When a Hf atom (bonded to 4 O at 2.02 to 2.18 Å and 1 C at 2.34 Å; 1.8 Å from the defect's centre; 2.4 Å into the monoclinic HfO2(001) from the electrode's outer plane) at an O vacancy (2.1 Å into the monoclinic HfO2(001) from the electrode's outer plane) in a stack of metal-insulator-metal stack (monoclinic HfO2(001), TaC(001) electrodes) is calculated with PBEsol ΔSCF on r2SCAN geometries (remark: atoms' shifts narrowly missed their lab check; one small model of the interface; the stack has a lower, rebuilt form; atoms move off their sites; a final state screened by an electron from the metal, up to 1 eV under the poorly screened one; the oxide's binding energies are probably too high), the Hf 4f chemical shift with respect to HfF4 vapour (solid's binding energy from the Fermi level, vapour's from the vacuum level) is -8.90 eV.
We ran PBEsol ΔSCF on r2SCAN geometries on a Hf atom (bonded to 6 O at 1.91 to 2.25 Å and 1 Cl at 2.42 Å; bonded to the added Cl; 3.0 Å into the orthorhombic Hf0.5Zr0.5O2 from the electrode's outer plane that the polarization points towards) at Cl on O's site (1.5 Å into the orthorhombic Hf0.5Zr0.5O2 from the electrode's outer plane that the polarization points towards) in a stack of TiN(111)/o-Hf0.5Zr0.5O2/TiN(111) capacitor with 5.6 excess O atoms/nm² (remark: atoms' shifts narrowly missed their lab check; one small model of the interface; the oxide has a head-to-head domain wall; a final state screened by an electron from the metal, up to 1 eV under the poorly screened one; the oxide's binding energies are probably too high) and found that its Hf 4f chemical shift with respect to HfF4 vapour (solid's binding energy from the Fermi level, vapour's from the vacuum level) is -8.26 eV.